Calculated properties

Task: estimate the harmonic transition-state theory on rev-vdW-DF2 result for the loss of one H atom from adsorbed CH3CH2CH2 to the Ru(10-11) surface, leaving CH3CHCH2* and H* (remark: this method missed its lab check on barriers).
Answer: base-10 logarithm of the forward reaction rate constant in s⁻¹ at 200 °C 11.9, base-10 logarithm of the forward reaction rate constant in s⁻¹ at 300 °C 12.1, base-10 logarithm of the forward reaction rate constant in s⁻¹ at 400 °C 12.2 and log10 k_b (s⁻¹ per site, unit coverages) at 300 °C 7.0

Task: estimate the harmonic transition-state theory on optB88-vdW//rev-vdW-DF2 result for the reaction MoHCp(CO)3* + O* → MoH(CO)3* + cyclo[CH(O)CHCHCHCH]* on Mo(110) (remark: the same calculation in rev-vdW-DF2 missed its lab check on barriers; only an estimate, as no saddle converged).
Answer: base-10 logarithm of the per-site forward rate constant in s⁻¹ at 200 °C and unit coverages -18.9, base-10 logarithm of the per-site forward rate constant in s⁻¹ at 300 °C and unit coverages -13.3, base-10 logarithm of the per-site forward rate constant in s⁻¹ at 400 °C and unit coverages -9.4 and log10 k_b (s⁻¹ per site, unit coverages) at 300 °C -0.3